Calculated properties

WCu4 (Pm), neutral Cu vacancy (next to 8 Cu and 2 W), 30-atom cell; DFT-r2SCAN; mean outward displacement of first-shell atoms from the defect site: -0.217 angstrom; largest displacement magnitude among host-lattice atoms: 1.315 angstrom